Calculated properties

Q: What does r²SCAN+rVV10 give for a surface Ti atom (bonded to 5 N, and to O of the adsorbate; 0.1 Å below the adsorbate-free surface's top heavy atom; one of 2 alike) beside reacted CF3COOH (split into C2F3O2 (on Ti) and H (on N)) on bare TiN(100) (coverage 0.86 per nm²) (remark: other products may be lower)?
A: The shortest Ti-N bond distance is 2.02 Å, the longest Ti-N bond distance is 2.26 Å and the bond length between surface Ti and adsorbate O is 2.16 Å.

Task: estimate the PBE0-D3(BJ) result for gaseous MoBr.
Answer: dipole moment of the molecule, μ 4.64 D, ε_HOMO -6.14 eV, computed HOMO-LUMO energy gap 3.43 eV, zero-point vibrational correction 1.6 kJ mol⁻¹, entropy at 298 K and standard pressure 270 J/(mol K) and harmonic wavenumber of the most intense infrared absorption 265 cm⁻¹

Q: What does RPBE on rescaled rev-vdW-DF2 geometries give for Sb in place of one Al atom 1.1 Å below the Al-terminated Al3Ti(110) surface (remark: the same calculation in rev-vdW-DF2 missed its lab check on pure metals)?
A: The E_subst for Sb replacing Al, with μ(Sb) = E(SbH3, gas) − (3/2)E(H2, gas) and μ(Al) = E(solid Al) per atom is -0.99 eV and the seg. energy (ref. like site at depth 4.0 Å, negative favors this site) is -0.60 eV.

Task: estimate the r²SCAN+rVV10 result for an isolated Al2O3(001) slab of 6 cation layers built from the θ phase (C2/m) (orientation referred to a 11.8 Å × 2.9 Å × 5.6 Å cell, 2×1 periodic cell, after adsorption of 1 H2O per 34 Å² on each face) (remark: this method missed its lab check).
Answer: specific surface energy (mean of both faces, relative to the crystal and free H2O at 0 K) 1.0 J/m2 and adsorption energy per H2O relative to the bare film (negative if favorable) -3.758 eV

Q: What does RPBE//rev-vdW-DF2 give for SiOC(CH3)(CHC(CH3)(O))* → acac* + Si* on the Ru(10-11) surface (acac: acetylacetonate)?
A: The ETS − EIS, with the adsorbed reactant as initial state is 0.91 eV.

Q: What does LAK on r²SCAN geometries give for an In atom (bonded to 6 O; 2.74 Å from the defect) at an O vacancy (charge +2; the missing O was bonded to 3 In and 1 Ga; nearest metals Ga at 2.0 Å, In at 2.3 Å, In at 2.5 Å, In at 2.7 Å and In at 3.3 Å) in amorphous In-Ga-O with In:Ga = 1:1 (remark: such values missed their lab check, which had only other elements; a learned potential made the glass; the sign means little, as η is near 1)?
A: The ¹¹⁵In quadrupolar coupling constant C_Q is -157 MHz.

Q: What does dielectric-dependent r²SCAN hybrid on r²SCAN geometries give for the 90° Lomer dislocation in GaSb (F-43m, no. 216) (Burgers vector 1/2⟨110⟩, line along ⟨110⟩, glide plane (001), core structure: 5/7 ring, dipole array with cores 22 Å apart) (remark: the same calculation in HSE06 missed its lab check; the cell has little or no gap, so it may not be converged; an electronic state is unsure; the crystal between the cell's cores is strongly sheared)?
A: The highest occupied level relative to the bulk VBM, over both cores (bulk band gap 0.7 eV) is 0.14 eV and the E_LUMO − E_VBM(bulk), lowest over both cores (bulk Eg = 0.7 eV) is 0.29 eV.

Q: What does transition-state theory on r²SCAN+rVV10 give for the reaction O-[C6H11]* + Hf(NMe2)4 → O-Hf(NMe2)3* + [C6H11]NMe2 (Hf(NMe2)4 = tetrakis(dimethylamido)hafnium) at a full inhibitor layer of 3-hexyne (bound by hexyne + H* → C6H11*; 2.8 per nm²) on Cu2O(100) with 5.6 bridging OH per nm² (a model of copper's native oxide) (1.43 nm² cell, gas at 10 Pa) (remark: not checked against measurements; a higher saddle may lie on the way; from a constrained structure, not a true saddle; with estimated vibrations)?
A: The log₁₀ of the net reaction rate per surface site (s⁻¹) at 150 °C, side reactions ignored is -33.2, the log₁₀ of the net reaction rate per surface site (s⁻¹) at 250 °C, side reactions ignored is -27.9 and the log₁₀ of the net reaction rate per surface site (s⁻¹) at 350 °C, side reactions ignored is -24.3.

Task: estimate the r²SCAN+rVV10 result for perovskite SrTiO3 with 2 Nd for Sr and 1 Sr vacancy in 4 formula units (lowest arrangement found, stress-free, space group Cm, pseudocubic axes a ≤ b ≤ c) (remark: not checked against measurements; omits the quantum motion that keeps real SrTiO3 non-polar; includes local shifts around the defects).
Answer: mean Ti polar displacement ⟨ua⟩ 0.000 Å, average polar shift of Ti in the b direction 0.033 Å and c component of the average Ti polar displacement 0.031 Å

Q: What does scalar-relativistic r²SCAN give for an isolated pair of neutral Hf and Au atoms (lowest electronic state found, spin-unrestricted)?
A: The expectation value of the total spin-squared operator S² at r = 0.45 Å is 3.76, the expectation value of the total spin-squared operator S² at r = 0.5 Å is 0.76, the expectation value of the total spin-squared operator S² at r = 0.6 Å is 0.75, the expectation value of the total spin-squared operator S² at r = 0.7 Å is 0.76, the expectation value of the total spin-squared operator S² at r = 0.8 Å is 3.77 and the expectation value of the total spin-squared operator S² at r = 0.9 Å is 3.76.

Q: What does HISS + transition-state theory with a kT/h prefactor give for a C3≡Si• dangling bond near the SiO2/4H-SiC(11-20) interface (0.8 Å into the 4H-SiC from interface 1, total charge 0, reaction: Si• + H2 → Si-H + H) (remark: one path at one site in one model; the same calculation in HSE06 missed its lab check)?
A: The log10 of the zero-point-energy-corrected forward reaction frequency in Hz (s⁻¹) at 125 °C is 5.8 and the log10 of the zero-point-energy-corrected forward reaction frequency in Hz (s⁻¹) at 400 °C is 8.9.

Q: What does ωB97M-V//ωB97X-D3(BJ) give for the gas-phase dissociative ionization e⁻ + Hf(OMe)3(SMe) → Hf(OMe)2(SMe) + OCH3⁺ (rearranged) + 2 e⁻ (remark: not checked against measurements)?
A: The 0 K thermochemical limit for the reaction is 12.37 eV.

Task: estimate the r2SCAN result for an In atom (neighbours O at 2.04, 2.06, 2.13, 2.15 and 2.27 Å; nearest metal In at 3.17 Å; 2.32 Å from the defect) at interstitial H (charge +1; as a hydroxyl; nearest metals In at 2.3 Å, In at 2.5 Å, In at 2.6 Å, Ga at 2.6 Å and In at 3.2 Å) in amorphous In-Ga-Zn oxide (In:Ga:Zn = 5:1:3) (remark: such values missed their lab check, which had only other elements; a learned potential made the glass; the sign means little, as η is near 1).
Answer: ¹¹⁵In quadrupolar coupling constant C_Q 244 MHz and asymmetry parameter η of the electric field gradient tensor 0.93

Task: estimate the ωB97M-V//r²SCAN+rVV10 result for the reaction Al(hfac)2* + F* → Al vacancy + AlF(hfac)2(g) at a top Al atom (originally bonded to 5 F) on α-AlF3(01-12) (CN = 5 site) (simulation cell with a 1.92 nm² cross-section parallel to the surface) (remark: not checked against measurements; a state may be metastable).
Answer: etch product desorption energy 4.75 eV

Q: What does r²SCAN+rVV10 give for substitutional OH on the S site in freestanding single-layer 1T-ZrS2?
A: The favoured charge state q for EF in the middle of the gap is 1 e.

Task: estimate the PBE0-D3(BJ) result for the gas-phase reaction Te(SiH3)Cl → TeCl + SiH3 (remark: spin-orbit coupling is treated only roughly).
Answer: bond strength as the dissociation enthalpy at T = 298 K 243.4 kJ mol⁻¹ and reaction entropy at 298 K and 1 bar 138 J/(mol K)